Simulation summary

interstitial H near the interface of Al2O3 on As-terminated In0.5Ga0.5As(001), 9.2 Å into the In0.5Ga0.5As from interface 1, the upper As-terminated (001) face of In0.5Ga0.5As against Al2O3, bonded to 1 As + 1 In at charge +1, bonded to 1 Ga at charge -1; TASK (remark: one site in one model; a metastable level in HSE06; its depth differs with its charge; the same calculation in HSE06 missed its lab check); 0/-1 CTL relative to the In0.5Ga0.5As VBM 0.20 eV